Calculated properties

Ga₃AgPd₄La₂ (space group P4̄m2, no. 115) was studied in r2SCAN (remark: doubtful: the k-mesh, or the interpolation on it, may be too coarse), where its DOS within ~0.4 eV of EF equals 0.534 states/eV per atom.
Within r²SCAN+D3(BJ), an indium-for-silicon substitution in SiS₂ (space group P2₁/c, no. 14) (In doping level: 12.5%) is found to have a M_tot per cell of 1 μ_B and a largest atomic spin magnetic moment of 0.259 μ_B.
Sn substituting for Ga in GaNbO4 (space group C2/m) (1 in 6) was studied in SOGGA, where its M_tot per cell equals 1 μ_B and its largest atomic spin magnetic moment equals 0.306 μ_B.
GeSe₂ (space group Fdd2, no. 43) was studied in PET-OMat-S+D3(BJ) (machine-learned potential), where its formation energy from the elements equals -0.2 eV per atom. In experiments on GeSe2 (phase not stated), the formation enthalpy is -90 kJ/mol (298 K).